Crystal & Case & Theory & Remark & Ligand uptake energy (negative = exothermic) [eV] \\
\hline
HfF$_{4}$ (100) & reaction HfH2* + F* + H2(g) → HfH3* + HF(g) at a top Hf atom (originally bonded to 6 F), 1.52 nm² cell & HSE06-D3(BJ)//r2SCAN+rVV10 & not checked against measurements & 1.97 \\
defective α-AlF$_{3}$(01$\bar{1}$2) surface with one AlF$_{3}$ added as an ad-unit & reaction Al* + PMe3(g) → Al(PMe3)* at the added Al atom (originally bonded to 5 F), 1.92 nm² cell & r2SCAN+rVV10 & not checked against measurements; a state may be metastable & -0.99 \\
CoCl$_{2}$(10$\bar{1}$4) with a single CoCl$_{2}$ unit added & reaction Co* + Cl* + CH4(g) → Co(CH3)* + HCl(g) at the added Co atom (originally bonded to 4 Cl), 1.49 nm² cell & r2SCAN+rVV10 & not checked against measurements; another spin state is close in energy & 1.81 \\
HfF4(100) & reaction Hf* + F* + H2(g) → HfH* + HF(g) at a top Hf atom (originally bonded to 6 F), 1.52 nm² cell & HSE06-D3(BJ)//r2SCAN+rVV10 & not checked against measurements & 2.08 \\